Calculated properties

Formula  Symmetry  System  Theory  Remark  Result
anticotunnite magnesium silicide  -  electrons  r2SCAN+SOC  The undoped crystal's own electrons and holes change the coefficient by 10 μV/K or more up to 10²⁰ per cm³ at 300 K, up to 10²¹ at 600 K and up to 10²¹ at 900 K, and the second set's often at heavier doping and lower temperature too. Those values, of which some even have their sign reversed, hang on the overlap, and on giving electrons and holes the same relaxation time. r2SCAN can close a real gap  Seebeck coefficient at 900 K (doping 1e+18 per cm³) 10 μV/K; Seebeck coefficient at 900 K (doping 1e+19 per cm³) 10 μV/K; Seebeck coefficient at 900 K (doping 1e+20 per cm³) 6 μV/K; Seebeck coefficient at 900 K (doping 1e+21 per cm³) -26 μV/K
LiCa2SiN3  P21/c  electrons  r2SCAN+SOC  -  Seebeck coefficient at 900 K (doping 1e+18 per cm³) -746 μV/K; Seebeck coefficient at 900 K (doping 1e+19 per cm³) -547 μV/K; Seebeck coefficient at 900 K (doping 1e+20 per cm³) -349 μV/K; Seebeck coefficient at 900 K (doping 1e+21 per cm³) -159 μV/K
LaRhTeO6  P-31c  electrons  r2SCAN+SOC  -  Seebeck coefficient at 900 K (doping 1e+18 per cm³) -820 μV/K; Seebeck coefficient at 900 K (doping 1e+19 per cm³) -622 μV/K; Seebeck coefficient at 900 K (doping 1e+20 per cm³) -423 μV/K; Seebeck coefficient at 900 K (doping 1e+21 per cm³) -223 μV/K
ditellurium pentoxide  P21  electrons  r2SCAN+SOC  -  Seebeck coefficient at 900 K (doping 1e+18 per cm³) -680 μV/K; Seebeck coefficient at 900 K (doping 1e+19 per cm³) -482 μV/K; Seebeck coefficient at 900 K (doping 1e+20 per cm³) -286 μV/K; Seebeck coefficient at 900 K (doping 1e+21 per cm³) -104 μV/K
413 MAX phase AlTi4N3  -  electrons  HSE06+SOC  -  Seebeck coefficient at 900 K (doping 1e+18 per cm³) -33 μV/K; Seebeck coefficient at 900 K (doping 1e+19 per cm³) -33 μV/K; Seebeck coefficient at 900 K (doping 1e+20 per cm³) -35 μV/K; Seebeck coefficient at 900 K (doping 1e+21 per cm³) -53 μV/K
calcium magnesium metasilicate  C2/c  electrons  HSE06+SOC  -  Seebeck coefficient at 900 K (doping 1e+18 per cm³) -542 μV/K; Seebeck coefficient at 900 K (doping 1e+19 per cm³) -345 μV/K; Seebeck coefficient at 900 K (doping 1e+20 per cm³) -162 μV/K
CuScS2  P3m1  electrons  r2SCAN+SOC  The undoped crystal's own electrons and holes change the coefficient by 10 μV/K or more up to 10¹⁸ per cm³ at 900 K, and the second set's often at heavier doping and lower temperature too. Those values hang on the gap, and on giving electrons and holes the same relaxation time. r2SCAN usually makes a gap too narrow. HSE06 gives these bands a gap of 1.89 eV  Seebeck coefficient at 900 K (doping 1e+18 per cm³) -573 μV/K; Seebeck coefficient at 900 K (doping 1e+19 per cm³) -555 μV/K; Seebeck coefficient at 900 K (doping 1e+20 per cm³) -361 μV/K; Seebeck coefficient at 900 K (doping 1e+21 per cm³) -182 μV/K
ZnSc2S4  Fd-3m  holes  r2SCAN+SOC  The undoped crystal's own electrons and holes change the coefficient by 10 μV/K or more up to 10¹⁸ per cm³ at 900 K, and the second set's often at heavier doping and lower temperature too. Those values hang on the gap, and on giving electrons and holes the same relaxation time. r2SCAN usually makes a gap too narrow. HSE06 gives these bands a gap of 1.53 eV  Seebeck coefficient at 900 K (doping 1e+18 per cm³) 542 μV/K; Seebeck coefficient at 900 K (doping 1e+19 per cm³) 509 μV/K; Seebeck coefficient at 900 K (doping 1e+20 per cm³) 316 μV/K; Seebeck coefficient at 900 K (doping 1e+21 per cm³) 140 μV/K
silver trifluoromethanesulfonate  R-3  electrons  r2SCAN+SOC  -  Seebeck coefficient at 900 K (doping 1e+18 per cm³) -644 μV/K; Seebeck coefficient at 900 K (doping 1e+19 per cm³) -445 μV/K; Seebeck coefficient at 900 K (doping 1e+20 per cm³) -248 μV/K; Seebeck coefficient at 900 K (doping 1e+21 per cm³) -69 μV/K
Bi3InO6  R-3  electrons  HSE06+SOC  -  Seebeck coefficient at 900 K (doping 1e+18 per cm³) -757 μV/K; Seebeck coefficient at 900 K (doping 1e+19 per cm³) -559 μV/K; Seebeck coefficient at 900 K (doping 1e+20 per cm³) -361 μV/K; Seebeck coefficient at 900 K (doping 1e+21 per cm³) -172 μV/K
gunningite (ZnSO4·H2O)  -  holes  r2SCAN+SOC  -  Seebeck coefficient at 900 K (doping 1e+18 per cm³) 789 μV/K; Seebeck coefficient at 900 K (doping 1e+19 per cm³) 591 μV/K; Seebeck coefficient at 900 K (doping 1e+20 per cm³) 394 μV/K; Seebeck coefficient at 900 K (doping 1e+21 per cm³) 203 μV/K
Hg3TeSe2  Cc  holes  r2SCAN+SOC  The undoped crystal's own electrons and holes change the coefficient by 10 μV/K or more up to 10¹⁹ per cm³ at 300 K, up to 10²⁰ at 600 K and up to 10²⁰ at 900 K, and the second set's often at heavier doping and lower temperature too. Those values, of which some even have their sign reversed, hang on the gap, and on giving electrons and holes the same relaxation time. r2SCAN can close a real gap. HSE06 gives these bands a gap of 0.01 eV  Seebeck coefficient at 900 K (doping 1e+18 per cm³) -42 μV/K; Seebeck coefficient at 900 K (doping 1e+19 per cm³) -16 μV/K; Seebeck coefficient at 900 K (doping 1e+20 per cm³) 152 μV/K; Seebeck coefficient at 900 K (doping 1e+21 per cm³) 97 μV/K
CaMg2CrN4  Pmn21  holes  r2SCAN+SOC  -  Seebeck coefficient at 900 K (doping 1e+18 per cm³) 840 μV/K; Seebeck coefficient at 900 K (doping 1e+19 per cm³) 642 μV/K; Seebeck coefficient at 900 K (doping 1e+20 per cm³) 444 μV/K; Seebeck coefficient at 900 K (doping 1e+21 per cm³) 247 μV/K
Ba2MgAsP  Cmc21  electrons  HSE06+SOC  -  Seebeck coefficient at 900 K (doping 1e+18 per cm³) -572 μV/K; Seebeck coefficient at 900 K (doping 1e+19 per cm³) -375 μV/K; Seebeck coefficient at 900 K (doping 1e+20 per cm³) -197 μV/K; Seebeck coefficient at 900 K (doping 1e+21 per cm³) -92 μV/K
monoclinic barium disilicate  -  holes  r2SCAN+SOC  The holes are so heavy that they may hop rather than move in bands, which the calculation assumes  Seebeck coefficient at 900 K (doping 1e+18 per cm³) 830 μV/K; Seebeck coefficient at 900 K (doping 1e+19 per cm³) 631 μV/K; Seebeck coefficient at 900 K (doping 1e+20 per cm³) 434 μV/K; Seebeck coefficient at 900 K (doping 1e+21 per cm³) 241 μV/K
Ca5Ga2Sb6  Pbam  electrons  r2SCAN+SOC  The undoped crystal's own electrons and holes change the coefficient by 10 μV/K or more up to 10¹⁹ per cm³ at 300 K, up to 10²⁰ at 600 K and up to 10²⁰ at 900 K, and the second set's often at heavier doping and lower temperature too. Those values hang on the gap, and on giving electrons and holes the same relaxation time. r2SCAN usually makes a gap too narrow. HSE06 gives these bands a gap of 0.30 eV  Seebeck coefficient at 900 K (doping 1e+18 per cm³) -13 μV/K; Seebeck coefficient at 900 K (doping 1e+19 per cm³) -25 μV/K; Seebeck coefficient at 900 K (doping 1e+20 per cm³) -98 μV/K; Seebeck coefficient at 900 K (doping 1e+21 per cm³) -34 μV/K
orthorhombic magnesium silicon nitride  Pna21  holes  HSE06+SOC  -  Seebeck coefficient at 900 K (doping 1e+18 per cm³) 783 μV/K; Seebeck coefficient at 900 K (doping 1e+19 per cm³) 585 μV/K; Seebeck coefficient at 900 K (doping 1e+20 per cm³) 387 μV/K; Seebeck coefficient at 900 K (doping 1e+21 per cm³) 196 μV/K
matlockite-type strontium chlorofluoride  P4/nmm  holes  HSE06+SOC  -  Seebeck coefficient at 900 K (doping 1e+18 per cm³) 878 μV/K; Seebeck coefficient at 900 K (doping 1e+19 per cm³) 680 μV/K; Seebeck coefficient at 900 K (doping 1e+20 per cm³) 482 μV/K; Seebeck coefficient at 900 K (doping 1e+21 per cm³) 287 μV/K
Zn2OSe  I-42d  electrons  HSE06+SOC  -  Seebeck coefficient at 900 K (doping 1e+18 per cm³) -403 μV/K; Seebeck coefficient at 900 K (doping 1e+19 per cm³) -213 μV/K; Seebeck coefficient at 900 K (doping 1e+20 per cm³) -74 μV/K
Mg2SnGeN4  Pmn21  electrons  HSE06+SOC  -  Seebeck coefficient at 900 K (doping 1e+18 per cm³) -443 μV/K; Seebeck coefficient at 900 K (doping 1e+19 per cm³) -250 μV/K; Seebeck coefficient at 900 K (doping 1e+20 per cm³) -94 μV/K
Ba2AgCuS2F2  P-4m2  holes  r2SCAN+SOC  -  Seebeck coefficient at 900 K (doping 1e+18 per cm³) 746 μV/K; Seebeck coefficient at 900 K (doping 1e+19 per cm³) 548 μV/K; Seebeck coefficient at 900 K (doping 1e+20 per cm³) 350 μV/K; Seebeck coefficient at 900 K (doping 1e+21 per cm³) 155 μV/K
Rb2TeI6  Fm-3m  holes  HSE06+SOC  -  Seebeck coefficient at 900 K (doping 1e+18 per cm³) 740 μV/K; Seebeck coefficient at 900 K (doping 1e+19 per cm³) 544 μV/K; Seebeck coefficient at 900 K (doping 1e+20 per cm³) 345 μV/K; Seebeck coefficient at 900 K (doping 1e+21 per cm³) 147 μV/K
beta-dipotassium carbonate  C2/c  electrons  HSE06+SOC  -  Seebeck coefficient at 900 K (doping 1e+18 per cm³) -569 μV/K; Seebeck coefficient at 900 K (doping 1e+19 per cm³) -372 μV/K; Seebeck coefficient at 900 K (doping 1e+20 per cm³) -184 μV/K
Nb2O5  P21/m  electrons  HSE06+SOC  -  Seebeck coefficient at 900 K (doping 1e+18 per cm³) -725 μV/K; Seebeck coefficient at 900 K (doping 1e+19 per cm³) -527 μV/K; Seebeck coefficient at 900 K (doping 1e+20 per cm³) -329 μV/K; Seebeck coefficient at 900 K (doping 1e+21 per cm³) -137 μV/K